First-principles data

1. Si substituting for Ru at the coincidence interface of RuAl(110) with N-terminated TiN(111), one solute atom per 1.64 nm², matched at 13:21 surface cells, rotated by 11.3°, TiN strained by 1.7% and -1.2%: r2SCAN (remark: not checked against measurements; an idealized interface, with no sites tried inside the TiN; the host has moments that may be an artifact; may not be fully relaxed) E_seg at the TiN fracture surface vs. a bulk RuAl substitutional site (negative = bound) -1.71 eV